DFT results

Within DFT-r2SCAN, LaRhAg in No. 63 is found to have an absorption cross section per unit volume of a small sphere in water from 400 to 700 nm of 15 μm²/μm³ and an absorption cross section per unit volume of a small sphere in water from 700 to 1350 nm of 5.3 μm²/μm³. Within DFT-r2SCAN, LaPd₆Sn₄ in No. 187 is found to have an absorption cross section per unit volume of a small sphere in water from 400 to 700 nm of 20 μm²/μm³ and an absorption cross section per unit volume of a small sphere in water from 700 to 1350 nm of 6.5 μm²/μm³. Within DFT-r2SCAN, Mn₄AlSiC₂ in No. 187 is found to have an absorption cross section per unit volume of a small sphere in water from 400 to 700 nm of 12 μm²/μm³ and an absorption cross section per unit volume of a small sphere in water from 700 to 1350 nm of 3.8 μm²/μm³. Within DFT-r2SCAN, TaVMn₂Fe₂Ge₂ in No. 115 is found to have an absorption cross section per unit volume of a small sphere in water from 400 to 700 nm of 12 μm²/μm³ and an absorption cross section per unit volume of a small sphere in water from 700 to 1350 nm of 3.5 μm²/μm³. Nb₁₂IrPt₃ in No. 47 was studied in DFT-r2SCAN, where its absorption cross section per unit volume of a small sphere in water from 400 to 700 nm equals 9.4 μm²/μm³ and its absorption cross section per unit volume of a small sphere in water from 700 to 1350 nm equals 2.9 μm²/μm³. ScMgIn in No. 156 was studied in DFT-r2SCAN, where its absorption cross section per unit volume of a small sphere in water from 400 to 700 nm equals 15 μm²/μm³ and its absorption cross section per unit volume of a small sphere in water from 700 to 1350 nm equals 5.2 μm²/μm³. Ca₂PtCuAl₄ in No. 38 was studied in DFT-r2SCAN, where its absorption cross section per unit volume of a small sphere in water from 400 to 700 nm equals 18 μm²/μm³ and its absorption cross section per unit volume of a small sphere in water from 700 to 1350 nm equals 6.8 μm²/μm³. Within DFT-r2SCAN, ScW₂Tc₃ in No. 123 is found to have an absorption cross section per unit volume of a small sphere in water from 400 to 700 nm of 6.7 μm²/μm³ and an absorption cross section per unit volume of a small sphere in water from 700 to 1350 nm of 2.8 μm²/μm³.